Q: What does r2SCAN+D3(BJ) give for Se (selenium) (P3121, #152) ((0001)-plane biaxial strain: +1%) (remark: doubtful: it relaxed to a cell whose proportions differ from the given one's by over 8%)?
A: The energy difference ΔE with respect to the unstrained lattice is 0.026 meV atom⁻¹ and the half-trace of the in-plane stress tensor (compression negative) is 0.197 GPa.

Q: What does PET-OMAD-S (machine-learned potential) give for Mg2STe (P3m1, #156) ((11-20)-plane biaxial strain: +2.4%)?
A: The energy difference ΔE with respect to the unstrained lattice is 6.111 meV atom⁻¹ and the half-trace of the in-plane stress tensor (compression negative) is 1.541 GPa.

Task: estimate the GFN1-xTB (tight binding) result for zinc-blende indium(III) arsenide (F-43m, #216) ((110)-plane biaxial strain: +2.25%).
Answer: energy difference ΔE with respect to the unstrained lattice 6.408 meV atom⁻¹ and half-trace of the in-plane stress tensor (compression negative) 1.661 GPa

Task: estimate the PBEsol result for Ba3WO6 (R-3) (+1.6% biaxial strain in the (0001) plane).
Answer: energy difference ΔE with respect to the unstrained lattice 2.923 meV atom⁻¹ and half-trace of the in-plane stress tensor (compression negative) 1.767 GPa

Q: What does PBE+D4 give for CaMg2As2 (P-3m1) (+0.8% biaxial strain in the (0001) plane)?
A: The energy difference ΔE with respect to the unstrained lattice is -0.388 meV atom⁻¹ and the half-trace of the in-plane stress tensor (compression negative) is 1.162 GPa.

Q: What does PET-OMat-S (machine-learned potential) give for rhombohedral LAO (R-3c, #167) (+1.6% (0001) biaxial strain, out-of-plane dimension fixed)?
A: The energy difference ΔE with respect to the unstrained lattice is 7.747 meV atom⁻¹ and the half-trace of the in-plane stress tensor (compression negative) is 6.717 GPa.

Task: estimate the PET-OMat-S (machine-learned potential) result for zinc-blende CdS (F-43m) (-2% biaxial strain in the (001) plane).
Answer: energy difference ΔE with respect to the unstrained lattice 3.373 meV atom⁻¹ and half-trace of the in-plane stress tensor (compression negative) -1.028 GPa

Task: estimate the LDA result for In4Te2SeS (P3m1, #156) ((0001)-plane biaxial strain: -1%).
Answer: energy difference ΔE with respect to the unstrained lattice 1.405 meV atom⁻¹ and half-trace of the in-plane stress tensor (compression negative) -0.743 GPa

Q: What does PBEsol give for 4H-SiC (P63mc) (+2% biaxial strain in the (11-20) plane)?
A: The energy difference ΔE with respect to the unstrained lattice is 13.73 meV atom⁻¹ and the half-trace of the in-plane stress tensor (compression negative) is 10.40 GPa.

Q: What does PBE give for GeSi3 (P-4m2, #115) ((100)-plane biaxial strain: -1%)?
A: The energy difference ΔE with respect to the unstrained lattice is 2.546 meV atom⁻¹ and the half-trace of the in-plane stress tensor (compression negative) is -1.919 GPa.

Q: What does LDA give for Al3In3Au2Co2 (Pm, #6) (+2.4% (001) biaxial strain, out-of-plane dimension fixed)?
A: The energy difference ΔE with respect to the unstrained lattice is 16.35 meV atom⁻¹ and the half-trace of the in-plane stress tensor (compression negative) is 5.993 GPa.

Q: What does PBEsol give for YAlO3 (P3m1, #156) ((0001)-plane biaxial strain: +1%)?
A: The energy difference ΔE with respect to the unstrained lattice is 2.196 meV atom⁻¹ and the half-trace of the in-plane stress tensor (compression negative) is 2.816 GPa.